DFT results

At the HSE06//r²SCAN+rVV10 level, the reaction O(surface) + F2(g) → 2 F(surface) + 1/2 O2(g) on rearranged form of fluorinated hexagonal La₂O₃(0001), with F, after replacing 1.7 O per nm² by 2 F each (surface unit cell of 1.20 nm²) (remark: not checked against measurements) shows a mean reaction energy between zero coverage and this coverage of -5.07 eV.

According to r²SCAN+rVV10, the reaction 1/2 F2(g) → F(surface) on F-adsorbed Cu(100) (θ = 7.9 F/nm², initially adsorbate-free surface) (surface unit cell of 1.01 nm²) (remark: this method missed its lab check) has a mean reaction energy between zero coverage and this coverage of -3.26 eV and a mean differential reaction energy over the coverage step from 3.9 per nm² to this coverage of -3.21 eV.

According to RPBE//r²SCAN+rVV10, the reaction HF(g) → HF(surface, split or whole) on 4H-polytype SiC(0001̄) with a single H on each top C atom, after it has adsorbed 6.1 HF per nm² (surface unit cell of 0.98 nm²) (remark: r2SCAN+rVV10 missed its lab check on metals; a rebuilt layer, which a real surface needn't reach; on the hexagonally stacked one of this polytype's two terraces) has a mean reaction energy between zero coverage and this coverage of -0.84 eV and a mean differential reaction energy over the coverage step from 4.1 per nm² to this coverage of -0.95 eV.

At the r²SCAN+rVV10 level, the reaction OH(surface) + HCl(g) → Cl(surface) + H2O(g) on hydroxylated anatase TiO₂(001) with a terminal OH coverage of 4.7 per nm², in which 4.7 OH per nm² have been replaced by Cl (surface unit cell of 1.28 nm²) (remark: not checked against measurements) shows a mean differential reaction energy over the coverage step from 3.1 per nm² to this coverage of 0.06 eV.

According to rev-vdW-DF2//r²SCAN+rVV10, the reaction S(g) → S(surface) on initially bare ZrN(100), after adsorbing 1.2 S per nm² (0.84 nm² cell) (remark: not checked against measurements) has a mean reaction energy between zero coverage and this coverage of -4.75 eV.

According to HSE06//r²SCAN+rVV10, the reaction O(surface) + 2 HF(g) → 2 F(surface) + H2O(g) on fluorinated m-ZrO₂ (001) surface, bridging F density 7.5 nm⁻², following replacement of 0.9 O nm⁻² at 2 F per O (surface unit cell of 1.07 nm²) (remark: not checked against measurements; a rebuilt layer, which a real surface needn't reach) has a mean reaction energy between zero coverage and this coverage of -1.60 eV.

At the rev-vdW-DF2//r²SCAN+rVV10 level, the reaction N(g) → N(surface) on N-covered Si(100) at 10.2 N atoms/nm², starting from the clean p(2×2) buckled-dimer surface (surface unit cell of 1.18 nm²) (remark: r2SCAN+rVV10 missed its lab check on metals; a rebuilt layer, which a real surface needn't reach) shows a mean reaction energy between zero coverage and this coverage of -6.54 eV.

According to RPBE//r²SCAN+rVV10, the reaction HI(g) → I(surface) + 1/2 H2(g) on initially unpassivated InP(110) with iodine adsorbed to an areal density of 8.2 atoms/nm² (surface unit cell of 1.47 nm²) (remark: r2SCAN+rVV10 missed its lab check on metals; a rebuilt layer, which a real surface needn't reach) has a mean reaction energy between zero coverage and this coverage of -0.65 eV.

At the r²SCAN+rVV10 level, the reaction HCl(g) → Cl(surface) + 1/2 H2(g) on Cl-adsorbed Ir(100) (θ = 10.2 Cl/nm², initially adsorbate-free surface) (surface unit cell of 1.18 nm²) (remark: this method missed its lab check) shows a mean reaction energy between zero coverage and this coverage of -0.97 eV.

According to RPBE//r²SCAN+rVV10, the reaction Cl(g) → Cl(surface) on Cl-adsorbed Pd(100) (θ = 6.6 Cl/nm², initially adsorbate-free surface) (surface unit cell of 1.21 nm²) (remark: r2SCAN+rVV10 missed its lab check; its electronic state is in doubt; r2SCAN+rVV10's magnetism here may be an artefact) has a mean reaction energy between zero coverage and this coverage of -2.49 eV.

According to RPBE//r²SCAN+rVV10, the reaction 1/2 Cl2(g) → Cl(surface) on Cl/β-Si₃N₄(101̄0) (6.0 adatoms per nm² on the initially bare surface) (surface unit cell of 1.32 nm²) (remark: not checked against measurements; a rebuilt layer, which a real surface needn't reach) has a mean differential reaction energy over the coverage step from 4.5 per nm² to this coverage of -0.50 eV.

At the HSE06//r²SCAN+rVV10 level, the reaction O(surface) + F2(g) → 2 F(surface) + 1/2 O2(g) on surface obtained from bare rutile GeO₂(110) by removing 0.9 O per nm² and incorporating 2 F for every O lost (surface unit cell of 1.07 nm²) (remark: not checked against measurements; sensitive to the slab's thickness) shows a mean reaction energy between zero coverage and this coverage of -4.58 eV.

According to HSE06//r²SCAN+rVV10, the reaction 1/2 O2(g) → O(surface) on initially unpassivated GaAs(110) with oxygen adsorbed to an areal density of 4.4 atoms/nm² (surface unit cell of 1.35 nm²) (remark: r2SCAN+rVV10 missed its lab check on metals; a rebuilt layer, which a real surface needn't reach) has a mean reaction energy between zero coverage and this coverage of -2.40 eV and a mean differential reaction energy over the coverage step from 2.2 per nm² to this coverage of -2.45 eV.

At the r²SCAN+rVV10 level, the reaction HBr(g) → Br(surface) + 1/2 H2(g) on initially bare Rh(100), after adsorbing 10.5 Br per nm² (1.15 nm² cell) (remark: this method missed its lab check; a rebuilt layer, which a real surface needn't reach; its electronic state is in doubt; r2SCAN+rVV10's magnetism here may be an artefact) shows a mean reaction energy between zero coverage and this coverage of -1.29 eV.

According to r²SCAN+rVV10, the reaction H(g) → H(surface) on Ge(111)-H surface with 1.6 nm⁻² of additional adsorbed H on top of one H per top Ge atom (surface unit cell of 1.25 nm²) (remark: this method missed its lab check on metals; a rebuilt layer, which a real surface needn't reach) has a mean reaction energy between zero coverage and this coverage of -1.94 eV.

According to RPA@PBEsol//r²SCAN+rVV10, the reaction 1/2 H2(g) → H(surface) on initially unpassivated GaN(101̄0) with hydrogen adsorbed to an areal density of 18.3 atoms/nm² (surface unit cell of 0.99 nm²) (remark: not checked against measurements; a rebuilt layer, which a real surface needn't reach) has a mean reaction energy between zero coverage and this coverage of -0.48 eV.

According to r²SCAN+rVV10, the reaction F(g) → F(surface) on reconstructed C54 TiSi₂(001) slab with 11.5 F per nm² adsorbed (surface unit cell of 1.57 nm²) (remark: not checked against measurements; a rebuilt layer, which a real surface needn't reach) has a mean reaction energy between zero coverage and this coverage of -5.29 eV.

According to r²SCAN+rVV10, the reaction 1/2 F2(g) → F(surface) on F-adsorbed Au(100) (θ = 8.9 F/nm², initially adsorbate-free surface) (surface unit cell of 1.34 nm²) (remark: this method missed its lab check; a rebuilt layer, which a real surface needn't reach) has a mean reaction energy between zero coverage and this coverage of -1.99 eV and a mean differential reaction energy over the coverage step from 5.9 per nm² to this coverage of -1.72 eV.

At the rev-vdW-DF2//r²SCAN+rVV10 level, the reaction HCl(g) → HCl(surface, split or whole) on hydroxylated MgO(111) with 13.1 bridging OH/nm², plus 8.7 adsorbed HCl/nm² (surface unit cell of 0.92 nm²) (remark: not checked against measurements; a rebuilt layer, which a real surface needn't reach) shows a mean reaction energy between zero coverage and this coverage of -0.75 eV and a mean differential reaction energy over the coverage step from 6.6 per nm² to this coverage of -0.60 eV.

According to RPBE//r²SCAN+rVV10, the reaction HF(g) → F(surface) + 1/2 H2(g) on TaN(100) slab (cubic polymorph), initially bare, with F surface coverage of 10.4 atoms per square nanometre (surface unit cell of 0.77 nm²) (remark: not checked against measurements; r2SCAN+rVV10's magnetism here may be an artefact; the starting surface has a lower form) has a mean reaction energy between zero coverage and this coverage of -1.40 eV.

According to RPBE//r²SCAN+rVV10, the reaction H2S(g) → S(surface) + H2(g) on S-adsorbed Mo(211) (θ = 16.5 S/nm², initially adsorbate-free surface) (surface unit cell of 0.97 nm²) (remark: r2SCAN+rVV10 missed its lab check; a rebuilt layer, which a real surface needn't reach; r2SCAN+rVV10's magnetism here may be an artefact) has a mean reaction energy between zero coverage and this coverage of -1.19 eV.

At the HSE06//r²SCAN+rVV10 level, the reaction O(surface) + 2 HF(g) → 2 F(surface) + H2O(g) on initially bare monoclinic WO3(001), after replacing 0.9 O per nm² by 2 F each (1.08 nm² cell) (remark: not checked against measurements) shows a mean reaction energy between zero coverage and this coverage of -0.61 eV.

At the r²SCAN+rVV10 level, the reaction O(g) → O(surface) on O-adsorbed Ag(111) (θ = 27.8 O/nm², initially adsorbate-free surface) (surface unit cell of 0.86 nm²) (remark: this method missed its lab check; a rebuilt layer, which a real surface needn't reach; the slab may be too thin) shows a mean reaction energy between zero coverage and this coverage of -3.24 eV.

According to r²SCAN+rVV10, the reaction O(surface) + 1/2 S2(g) → S(surface) + 1/2 O2(g) on initially bare α-Al2O3(1-102), after replacing 8.2 O per nm² by S (surface unit cell of 1.22 nm²) (remark: not checked against measurements; a rebuilt layer, which a real surface needn't reach) has a mean reaction energy between zero coverage and this coverage of 2.47 eV.

At the rev-vdW-DF2//r²SCAN+rVV10 level, the reaction N(surface) + 3 HF(g) → 3 F(surface) + NH3(g) on initially bare NbN(100), after replacing 7.7 N per nm² by 3 F each (0.78 nm² cell) (remark: not checked against measurements; a rebuilt layer, which a real surface needn't reach; r2SCAN+rVV10's magnetism here may be an artefact; the slab may be too thin) shows a mean reaction energy between zero coverage and this coverage of -2.56 eV and a mean differential reaction energy over the coverage step from 5.2 per nm² to this coverage of -2.42 eV.

At the rev-vdW-DF2//r²SCAN+rVV10 level, the reaction O(surface) + 2 HCl(g) → 2 Cl(surface) + H2O(g) on (0001)-oriented α-quartz SiO₂ with 2 Cl in place of each of 4.9 O atoms per nm² of its originally bare, siloxane-bridged surface (surface unit cell of 1.44 nm²) (remark: not checked against measurements; a rebuilt layer, which a real surface needn't reach) shows a mean reaction energy between zero coverage and this coverage of -0.33 eV and a mean differential reaction energy over the coverage step from 3.5 per nm² to this coverage of 0.13 eV.

At the RPBE//r²SCAN+rVV10 level, the reaction I(g) → I(surface) on I-adsorbed Ru(101̄0) (θ = 13.1 I/nm², initially adsorbate-free surface) (surface unit cell of 0.92 nm²) (remark: r2SCAN+rVV10 missed its lab check; a rebuilt layer, which a real surface needn't reach; its electronic state is in doubt; r2SCAN+rVV10's magnetism here may be an artefact) shows a mean reaction energy between zero coverage and this coverage of -1.60 eV.

According to rev-vdW-DF2//r²SCAN+rVV10, the reaction HF(g) → HF(surface, split or whole) on rearranged form of fluorinated wurtzite ZnO(10-10), with F, after adsorbing 1.5 HF per nm² (1.34 nm² cell) (remark: not checked against measurements; a rebuilt layer, which a real surface needn't reach) has a mean reaction energy between zero coverage and this coverage of -0.66 eV and a mean differential reaction energy over the coverage step from 0.7 per nm² to this coverage of -0.70 eV.

At the rev-vdW-DF2//r²SCAN+rVV10 level, the reaction O(g) → O(surface) on O-adsorbed Ta(110) (θ = 26.1 O/nm², initially adsorbate-free surface) (surface unit cell of 0.92 nm²) (remark: r2SCAN+rVV10 missed its lab check; a rebuilt layer, which a real surface needn't reach) shows a mean reaction energy between zero coverage and this coverage of -7.47 eV.